MgPd2Cu (#123), neutral point defect Pd_Mg, cell size N_atoms = 32 | hybrid DFT (HSE06) | density of states within about 0.4 eV of the Fermi level: 0.182 states/eV per atom
CsGdSe2 (#166) | hybrid DFT (HSE06) | largest spin moment on one atom: 6.871 μB
HfTaAg (#129), (001)-oriented surface, 9.6-Å-thick slab | MS-PBEl | theoretical band gap: 0.00 eV
MgTiAuAg (#216), (110)-oriented surface, 6.8-Å-thick slab | hybrid DFT (HSE06) | theoretical band gap: 0.00 eV